Calculated properties

Within LDA on r2SCAN+rVV10 geometries, a free-standing (-101) film of 8 cation layers cut from monoclinic (P21/c) ZrO2 (at -3% biaxial strain, bare) (remark: not checked against measurements) is found to have a specific surface energy (mean of both faces, relative to the equally strained crystal) of 1.6 J m⁻², a ΔE vs. unstrained bulk m-phase (P21/c) of 431.0 meV per cation, an energy of the equally strained parent crystal relative to the unstrained bulk monoclinic (P21/c) phase of 20.7 meV per cation and a magnitude of the vacuum-level step across the film of 0.00 eV.
Within LDA on r2SCAN+rVV10 geometries, a free-standing (100) film of 6 cation layers cut from monoclinic (P21/c) Hf0.5Zr0.5O2 (Hf and Zr in alternate planes, with 1 H2O taken up on each face per 27 Å² cell) (remark: the same calculation in r2SCAN+rVV10 missed its lab check) is found to have a specific surface energy (mean of both faces, relative to the crystal and free H2O at 0 K) of 0.7 J m⁻² and an energy of adsorption on the initially bare film, per H₂O (negative when energetically favoured) of -2.149 eV.
Within r2SCAN on r2SCAN+rVV10 geometries, an unsupported 5-cation-layer HfO₂ (101) slab cleaved from the tetragonal P42/nmc phase (indexing cell 3.6 × 3.6 × 5.2 Å, biaxial strain: +1.5%, adsorbates: none) (remark: not checked against measurements; it may have no barrier to the lower form; only metastable) is found to have a specific surface energy (mean of both faces, relative to the equally strained crystal) of 1.4 J m⁻², a ΔE vs. unstrained bulk m-phase (P21/c) of 548.0 meV per cation and a magnitude of the vacuum-level step across the film of 0.02 eV.